Calculated properties

compound	symmetry	system	theory	remark	result
silver magnesium fluoride (Ag6MgF12)	R-3, #148	-	r2SCAN	-	mean phonon frequency 198 cm^-1; Debye characteristic temperature from the first moment of the phonon spectrum 379 K; maximum phonon gap 26 cm^-1; zero-point energy 36.7 meV atom⁻¹; constant-volume specific heat capacity at 298 K 0.480 J/(g K)
BaMn3(P2O7)2	P21/c	at 300 K	r2SCAN+U	-	phonon thermal conductivity in the a direction inside one 100 nm grain 1.8 W m-1 K-1; intragranular κ_lat along the b axis (grain size 100 nm) 1.5 W m-1 K-1; lattice thermal conductivity κL of an individual 100 nm crystallite along the c axis 1.8 W m-1 K-1
3R-MoSeS	-	p-type conduction	r2SCAN+SOC	The undoped crystal's own electrons and holes change the coefficient by 10 μV/K or more up to 10¹⁸ per cm³ at 900 K, and the second set's often at heavier doping and lower temperature too. Those values hang on the gap, and on giving electrons and holes the same relaxation time. r2SCAN usually makes a gap too narrow. HSE06 gives these bands a gap of 1.34 eV	Seebeck coefficient at 900 K and a carrier concentration of 1e+18 cm⁻³ 338 μV/K; Seebeck coefficient at 900 K and a carrier concentration of 1e+19 cm⁻³ 412 μV/K; Seebeck coefficient at 900 K and a carrier concentration of 1e+20 cm⁻³ 226 μV/K; Seebeck coefficient at 900 K and a carrier concentration of 1e+21 cm⁻³ 85 μV/K
In2ZrF6	C2/m	-	r2SCAN+rVV10	has imaginary modes	wavenumber of the most imaginary phonon mode -21 cm^-1; largest phonon frequency in the Brillouin zone 586 cm^-1; maximum longitudinal phonon frequency at the Gamma point 582 cm^-1
KAlH4P4O14	P-1, #2	p-type conduction	HSE06+SOC	-	maximum PF/τ at 300 K 15 ×10¹⁰ W/(m K² s); maximum PF/τ at 600 K 15 ×10¹⁰ W/(m K² s); maximum PF/τ at 900 K 14 ×10¹⁰ W/(m K² s)
Zn2(SeO3)F2	Pnma, #62	600 K	r2SCAN	-	median mean free path of heat-carrying phonons 9.4 nm; median group velocity of heat-carrying phonons 2.6 km/s; median relaxation time of heat-carrying phonons 3.5 ps
BaAg2GeSeS3	Cm, #8	-	r2SCAN+rVV10 and r2SCAN	-	main Raman peak position 368 cm^-1; Raman peak area percent (strongest line) 31; scattering efficiency per unit path length and solid angle of the strongest Raman peak 1500 ×10⁻⁹ per cm per sr; total Raman scattering efficiency 4800 ×10⁻⁹ per cm per sr; average electronic permittivity εel 6.35
zirconium platinum antimonide (Zr6PtSb2)	P-62m, #189	-	r2SCAN	-	plasma frequency along the a axis 1.8 eV; ωp (E ∥ c) 5.0 eV